formula	space group	theory	remark	enthalpy of formation [eV/atom]
Al2At3	I41/amd	PBEsol	doubtful	-0.01